DFT results

ReMo3SSe7 [Pm] was studied in r²SCAN+D3(BJ), where its formation energy from the elements equals -0.6 eV atom⁻¹. Within optB88-vdW, SnGe2SSe2 [P3m1] is found to have a formation energy from the elements of -0.4 eV atom⁻¹. Within GGA-PBEsol, the Ti-Pd-Au compound TiPdAu6 [C2/m] is found to have a formation energy from the elements of -0.2 eV atom⁻¹. KTlCl2 [R-3m] was studied in MS2, where its formation energy from the elements equals -1.5 eV atom⁻¹. Within GGA-PBEsol, ordered Ga0.375Al0.625N [P1] (ordered, space group P1, 58% unlike pairs) is found to have a formation energy from the elements of -1.2 eV atom⁻¹. BeHg3STe3 [R3m] was studied in GGA-PBEsol, where its formation energy from the elements equals -0.1 eV atom⁻¹. calcium uranium cadmium oxide (Ca2UCdO6) [Fm-3m] was studied in HSE, where its formation energy from the elements equals -2.5 eV atom⁻¹. As measured, Cd3N2 (Ia-3) has a formation enthalpy of 162 kJ/mol, or 0.336 eV/atom (298 K). Within r²SCAN, Cd3N2 [R-3c] is found to have a formation energy from the elements of 0.4 eV atom⁻¹. Within PET-MAD-S 1.6 (machine-learned potential), In4BSb5 [R-3m] is found to have a formation energy from the elements of 0.3 eV atom⁻¹. Within LDA, antiperovskite Co4N is found to have a formation energy from the elements of 0.0 eV atom⁻¹. the Rh-Pt compound Rh2Pt7 [Fmmm] was studied in PET-OMat-S (machine-learned potential), where its formation energy from the elements equals 0.0 eV atom⁻¹. Within optB86b-vdW, titanium nickel silicide (TiNiSi2) [Pmn21] (remark: doubtful: it includes the strain energy of another functional's geometry) is found to have a formation energy from the elements of -0.5 eV atom⁻¹. rubidium indium bismuth iodide (Rb2InBiI6) [R3] was studied in GGA-PBEsol, where its formation energy from the elements equals -1.1 eV atom⁻¹. Within LAK, Ti2MoN3 [Immm] (remark: doubtful: it includes the strain energy of another functional's geometry) is found to have a formation energy from the elements of -1.3 eV atom⁻¹. Within HSE, CrGaF6 [P-3] is found to have a formation energy from the elements of -2.9 eV atom⁻¹. Ge4SSe2Te [R3m] was studied in LDA (remark: doubtful: it relaxed to a cell whose proportions differ from the given one's by over 8%), where its formation energy from the elements equals -0.2 eV atom⁻¹. Within r²SCAN, Hf2Mn3Ga [R-3m] is found to have a formation energy from the elements of -0.1 eV atom⁻¹. Within GGA-PBEsol, BaTaO3 [Pm-3m] is found to have a formation energy from the elements of -3.0 eV atom⁻¹. Within r²SCAN, Sr2ZnNSb [P21/m] (remark: doubtful: it includes the strain energy of another functional's geometry) is found to have a formation energy from the elements of -0.9 eV atom⁻¹. Within LDA, the Pu-Pt-In compound Pu2Pt2In [P4/mbm] (remark: not the ground state) is found to have a formation energy from the elements of -0.7 eV atom⁻¹. the Ti-Co-Ga-Al compound Ti2Co4GaAl [P4/mmm] was studied in LDA (remark: doubtful: it includes the strain energy of another functional's geometry), where its formation energy from the elements equals -0.5 eV atom⁻¹. barium mercury copper phosphide (BaHgCu2P2) [P-3m1] was studied in rSCAN (remark: doubtful: it includes the strain energy of another functional's geometry), where its formation energy from the elements equals -0.3 eV atom⁻¹. In2Al4As5P [P3m1] was studied in WC (remark: doubtful: it includes the strain energy of another functional's geometry), where its formation energy from the elements equals -0.4 eV atom⁻¹. the Y-Ti-Ni compound YTiNi [Pnma] was studied in GGA-PBEsol, where its formation energy from the elements equals -0.3 eV atom⁻¹. Measurements on Ag3Sn (Pmmn) find a formation enthalpy of -16.8 kJ/mol (298 K). Within SevenNet-0 (machine-learned potential), the Ag-Sn compound Ag3Sn [P63/mmc] is found to have a formation energy from the elements of 0.0 eV atom⁻¹. Within vdW-DF, AgSc2CSn [P4/mmm] (remark: doubtful: it includes the strain energy of another functional's geometry) is found to have a formation energy from the elements of -0.4 eV atom⁻¹. n = 3 Ruddlesden-Popper Ba4Pb3O10 was studied in r²SCAN, where its formation energy from the elements equals -2.1 eV atom⁻¹. La2Sc4Bi2S [Cm] was studied in MACE-MPA-0 (machine-learned potential), where its formation energy from the elements equals -0.7 eV atom⁻¹. PbCuAsS4 [C2] was studied in SevenNet-0 (machine-learned potential) (remark: doubtful: it relaxed to a cell whose proportions differ from the given one's by over 8%), where its formation energy from the elements equals -0.2 eV atom⁻¹. In experiments on Ag3AsO4 (P-43n), the formation enthalpy is -634.29 kJ/mol, or -0.82175 eV/atom (298.15 K). Within GGA-PBEsol, Ag3AsO4 [C2/c] (remark: doubtful: two programs disagree under PBEsol) is found to have a formation energy from the elements of -0.6 eV atom⁻¹. Ti2PtS4Se2 [Cm] was studied in mBEEF (remark: doubtful: it includes the strain energy of another functional's geometry), where its formation energy from the elements equals -1.0 eV atom⁻¹. Ti2BAs [Cmcm] was studied in r²SCAN, where its formation energy from the elements equals -0.8 eV atom⁻¹.